DFT results

ZrRh2 in P63/mmc by r2SCAN+rVV10 => calculated band gap 0.00 eV
magnesium orthovanadate in Cmce, #64, biaxially strained by +0.5% in the (100) plane by DFT (r2SCAN) => energy relative to the unstrained cell 0.429 meV/atom, mean in-plane stress, positive in tension 1.270 GPa
CaMn2Bi2 in P21/m, #11 by PBEsol+DMFT (remark: not the ground state) => calculated band gap 0.00 eV
CoNi3Pt2 in P3m1, #156 by hybrid DFT (HSE06) => formation energy -0.14 eV/atom